Within rev-vdW-DF2, YNiAl intermetallic (P-62m) is found to have a density of states within about 0.2 eV of the Fermi level of 0.793 states/eV per atom.

Within r2SCAN, TiTa<sub>2</sub>Si<sub>2</sub>C<sub>5</sub> (P3m1) (ε<sub>biax</sub> = -1.5% in the (11-20) plane) is found to have a density of states within about 0.2 eV of the Fermi level of 0.257 states/eV per atom, an energy relative to the unstrained cell of 6.977 meV/atom and a mean in-plane stress, positive in tension of -6.036 GPa.

Within PBEsol, CoRh<sub>2</sub>Pt intermetallic (I-4m2) (constrained to the RuRh<sub>2</sub>Pt lattice) is found to have a density of states within about 0.2 eV of the Fermi level of 1.472 states/eV per atom, a mean Fermi velocity of 2.934 10⁵ m/s, a spin polarisation near the Fermi level of -15.52 % and a largest spin moment on one atom of 1.908 μB.

Nb<sub>3</sub>Mo<sub>2</sub>Rh intermetallic (P4/mmm) was studied in LDA, where its density of states within about 0.2 eV of the Fermi level equals 0.702 states/eV per atom.

Within HSE06, palladium copper germanide (Pd<sub>3</sub>Cu<sub>2</sub>Ge) (Cmmm) (under uniaxial strain of -2% in the [010] direction) is found to have a density of states within about 0.2 eV of the Fermi level of 0.201 states/eV per atom, an energy relative to the unstrained cell of 1.941 meV/atom and a uniaxial stress, positive in tension of -2.159 GPa.

Within r2SCAN+SOC, IrRh intermetallic (P-6m2) is found to have a density of states within about 0.2 eV of the Fermi level of 1.369 states/eV per atom.

Sc3CuGaAl2Ge2 (Amm2) was studied in LDA (VWN), where its density of states within about 0.2 eV of the Fermi level equals 0.519 states/eV per atom.

RuSeF (P3m1) (constrained to the RuSF lattice) was studied in PBEsol (remark: doubtful: the run may have ended in a false, metastable or unconverged electronic or spin state), where its density of states within about 0.2 eV of the Fermi level equals 1.736 states/eV per atom, its mean Fermi velocity equals 1.193 10⁵ m/s and its largest spin moment on one atom equals 0.000 μB.

Within r2SCAN+D3(BJ), ZrHf<sub>2</sub>SeTe<sub>5</sub> (P3m1) is found to have a density of states within about 0.2 eV of the Fermi level of 0.172 states/eV per atom.

Within PBEsol+SOC, Sc4ZrRh (P4/mmm) is found to have a density of states within about 0.2 eV of the Fermi level of 1.335 states/eV per atom.

Within LDA, molybdenum vanadium nitride (MoV<sub>2</sub>N) (C2/m) is found to have a density of states within about 0.2 eV of the Fermi level of 0.766 states/eV per atom and a mean Fermi velocity of 3.562 10⁵ m/s.

Within MS-PBEl, AgBPbO<sub>4</sub> (I-4) (constrained to the AgBGeO<sub>4</sub> lattice) is found to have a density of states within about 0.2 eV of the Fermi level of 0.241 states/eV per atom.